Simulation summary

formula; case; functional; remark; cation Bader charge averaged over cation layer 1 on both sides (layer 1 = outermost) [e]; cation Bader charge averaged over cation layer 2 on both sides (layer 1 = outermost) [e]; cation Bader charge averaged over cation layer 3 on both sides (layer 1 = outermost) [e]
P-3m1 hexagonal La₂O₃ (01-11) film, free-standing, 6 cation layers; 2×1 slab supercell, top and bottom each binding 3 HF per 55 Å² cell, (hkl) in the 3.9 × 3.9 × 6.1 Å setting; r²SCAN+rVV10; not checked against measurements; 2.16; 2.09; 2.08